We ran PBEsol on HSE06 geometries on Sc on Hf's site next to interstitial H in monoclinic HfO2 (P21/c) (charge +1, spin 1/2, about C1 symmetry, nucleus: Sc with 7 O at 2.10 to 2.27 Å and 1 H at 2.27 Å, part of the defect, 2.27 Å from the atom with the most spin) (remark: not checked against measurements) and found that its ⁴⁵Sc quadrupolar coupling constant C_Q is 9.77 MHz.
When Sc on Ga's site next to a vacancy of Ga in wurtzite GaN (P63mc) (charge -1, spin 1, about Cs symmetry, nucleus: Sc with 4 N at 1.97 to 2.16 Å, part of the defect, 4.56 Å from the atom with the most spin) is calculated with r2SCAN on HSE06 geometries (remark: not checked against measurements; the sign means little, as η is near 1), the ⁴⁵Sc quadrupolar coupling constant C_Q is 23.1 MHz.